With r2SCAN, we obtain for orthorhombic strontium oxide (SrO₃) in Aea2 an average phonon frequency of the Sr atoms of 136 1/cm and an average phonon frequency of the O atoms of 394 1/cm. Calculations on monoclinic Ba₂N₂I in C2/c with r²SCAN+rVV10 yield an average phonon frequency of the Ba atoms of 95 1/cm, an average phonon frequency of the N atoms of 463 1/cm and an average phonon frequency of the I atoms of 75 1/cm. Calculations on tetragonal vanadium molybdenum oxide (VMoO₅) in P4/n with r²SCAN+U+rVV10 yield an average phonon frequency of the V atoms of 336 1/cm, an average phonon frequency of the Mo atoms of 301 1/cm and an average phonon frequency of the O atoms of 450 1/cm. With r2SCAN, we obtain for orthorhombic intermetallic CoAl₃ in Pnma an average phonon frequency of the Co atoms of 217 1/cm and an average phonon frequency of the Al atoms of 275 1/cm. With r2SCAN, we obtain for K2Zn2Be2Si3O11 in Imma an average phonon frequency of the K atoms of 128 1/cm, an average phonon frequency of the Zn atoms of 186 1/cm, an average phonon frequency of the Be atoms of 657 1/cm, an average phonon frequency of the Si atoms of 601 1/cm and an average phonon frequency of the O atoms of 502 1/cm. With r2SCAN, we obtain for Ag2GaAlS4 in I-4 an average phonon frequency of the Ag atoms of 68 1/cm, an average phonon frequency of the Ga atoms of 180 1/cm, an average phonon frequency of the Al atoms of 327 1/cm and an average phonon frequency of the S atoms of 264 1/cm. Calculations on orthorhombic cesium platinum selenide (Cs₂Pt₃Se₄) in Fmmm with r²SCAN+rVV10 yield an average phonon frequency of the Cs atoms of 57 1/cm, an average phonon frequency of the Pt atoms of 111 1/cm and an average phonon frequency of the Se atoms of 166 1/cm. Calculations on rhombohedral NiCr₃(SO₄)₆ in R3 with r²SCAN+U yield a mean vibrational frequency of 515 1/cm, an equivalent Debye temperature for the first phonon frequency moment of 987 K, a max. phononic bandgap width of 211 1/cm, an energy of zero-point lattice vibrations of 95.7 meV atom⁻¹ and an isochoric specific heat capacity (298 K) of 0.678 kJ/(kg K). Calculations on L12 HfAl₃ in Pm3̄m with r2SCAN yield an average phonon frequency of the Hf atoms of 122 1/cm and an average phonon frequency of the Al atoms of 263 1/cm. With r2SCAN, we obtain for C-type Pr₂O₃ an average phonon frequency of the Pr atoms of 146 1/cm and an average phonon frequency of the O atoms of 365 1/cm. With r2SCAN, we obtain for Sr2CdWO6 in P21/c an average phonon frequency of the Sr atoms of 131 1/cm, an average phonon frequency of the Cd atoms of 140 1/cm, an average phonon frequency of the W atoms of 190 1/cm and an average phonon frequency of the O atoms of 405 1/cm. With r²SCAN+rVV10, we obtain for orthorhombic cesium iodide (CsI₃) in Pnma an average phonon frequency of the Cs atoms of 53 1/cm and an average phonon frequency of the I atoms of 68 1/cm. With r²SCAN+rVV10, we obtain for ZnRh2Te4 in Fd-3m a mean vibrational frequency of 146 1/cm, an equivalent Debye temperature for the first phonon frequency moment of 280 K, a max. phononic bandgap width of 9 1/cm, an energy of zero-point lattice vibrations of 27.2 meV atom⁻¹ and an isochoric specific heat capacity (298 K) of 0.213 kJ/(kg K). With r2SCAN, we obtain for tetragonal intermetallic Co₈Ir in I4/mmm an average phonon frequency of the Co atoms of 203 1/cm and an average phonon frequency of the Ir atoms of 131 1/cm. Calculations on trigonal Mg₂In₂Se₄S in P3̄m1 with r²SCAN+rVV10 yield an average phonon frequency of the Mg atoms of 206 1/cm, an average phonon frequency of the In atoms of 128 1/cm, an average phonon frequency of the Se atoms of 143 1/cm and an average phonon frequency of the S atoms of 181 1/cm. With r2SCAN, we obtain for Ca2Cu3O5 in Cmmm an average phonon frequency of the Ca atoms of 205 1/cm, an average phonon frequency of the Cu atoms of 224 1/cm and an average phonon frequency of the O atoms of 380 1/cm. Calculations on orthorhombic cadmium zinc sulfide (CdZnS₂) in Pmc2₁ with r2SCAN yield an average phonon frequency of the Cd atoms of 101 1/cm, an average phonon frequency of the Zn atoms of 145 1/cm and an average phonon frequency of the S atoms of 260 1/cm. With r²SCAN+U, we obtain for rhombohedral Ni₂FeSbO₆ in R3 an average phonon frequency of the Ni atoms of 231 1/cm, an average phonon frequency of the Fe atoms of 242 1/cm, an average phonon frequency of the Sb atoms of 238 1/cm and an average phonon frequency of the O atoms of 462 1/cm. Calculations on Gd2CuO4 in Cmce with r2SCAN yield an average phonon frequency of the Gd atoms of 139 1/cm, an average phonon frequency of the Cu atoms of 212 1/cm and an average phonon frequency of the O atoms of 392 1/cm. With r²SCAN+rVV10, we obtain for monoclinic silver indium chloride (Ag₅In₂Cl₁₂) in C2/m a mean vibrational frequency of 137 1/cm, an equivalent Debye temperature for the first phonon frequency moment of 264 K, a max. phononic bandgap width of 0 1/cm, an energy of zero-point lattice vibrations of 25.6 meV atom⁻¹ and an isochoric specific heat capacity (298 K) of 0.379 kJ/(kg K). Calculations on monoclinic SnTe₂Se₆ in C2/m with r²SCAN+rVV10 yield an average phonon frequency of the Sn atoms of 123 1/cm, an average phonon frequency of the Te atoms of 109 1/cm and an average phonon frequency of the Se atoms of 124 1/cm. With r2SCAN, we obtain for apatite-type Ba₅(PO₄)₃Br an average phonon frequency of the Ba atoms of 100 1/cm, an average phonon frequency of the P atoms of 628 1/cm, an average phonon frequency of the O atoms of 461 1/cm and an average phonon frequency of the Br atoms of 111 1/cm. Calculations on orthorhombic CrAsO₄ in Imma with r²SCAN+U yield an average phonon frequency of the Cr atoms of 317 1/cm, an average phonon frequency of the As atoms of 328 1/cm and an average phonon frequency of the O atoms of 491 1/cm. Calculations on CuAu-type InGaP₂ with r2SCAN yield an average phonon frequency of the In atoms of 127 1/cm, an average phonon frequency of the Ga atoms of 169 1/cm and an average phonon frequency of the P atoms of 303 1/cm. With r²SCAN+rVV10, we obtain for orthorhombic P₃N₃Cl₃F₃ in Cmc2₁ an average phonon frequency of the P atoms of 574 1/cm, an average phonon frequency of the N atoms of 653 1/cm, an average phonon frequency of the Cl atoms of 197 1/cm and an average phonon frequency of the F atoms of 367 1/cm. Calculations on monoclinic CaMnTi(PO₄)₃ in Cc with r²SCAN+U yield an average phonon frequency of the Ca atoms of 191 1/cm, an average phonon frequency of the Mn atoms of 287 1/cm, an average phonon frequency of the Ti atoms of 328 1/cm, an average phonon frequency of the P atoms of 643 1/cm and an average phonon frequency of the O atoms of 499 1/cm. Calculations on Ba4CaF10 in I4/m with r2SCAN yield an average phonon frequency of the Ba atoms of 111 1/cm, an average phonon frequency of the Ca atoms of 186 1/cm and an average phonon frequency of the F atoms of 225 1/cm. Calculations on tetragonal gadolinium yttrium vanadium oxide (GdYV₂O₈) in I4̄m2 with r2SCAN yield an average phonon frequency of the Gd atoms of 136 1/cm, an average phonon frequency of the Y atoms of 178 1/cm, an average phonon frequency of the V atoms of 431 1/cm and an average phonon frequency of the O atoms of 429 1/cm. Calculations on tetragonal iron ruthenium oxide (FeRuO₄) in I4₁md with r²SCAN+U yield an average phonon frequency of the Fe atoms of 230 1/cm, an average phonon frequency of the Ru atoms of 252 1/cm and an average phonon frequency of the O atoms of 451 1/cm. Calculations on orthorhombic LaO(O₂) in Cmcm with r2SCAN yield an average phonon frequency of the La atoms of 135 1/cm and an average phonon frequency of the O atoms of 378 1/cm. Calculations on monoclinic manganese chromium selenide (MnCr₂Se₄) in C2/m with r2SCAN yield an average phonon frequency of the Mn atoms of 135 1/cm, an average phonon frequency of the Cr atoms of 219 1/cm and an average phonon frequency of the Se atoms of 152 1/cm. Calculations on monoclinic aluminum selenide (Al₂Se₃) in Cc with r²SCAN+rVV10 yield an average phonon frequency of the Al atoms of 311 1/cm and an average phonon frequency of the Se atoms of 147 1/cm.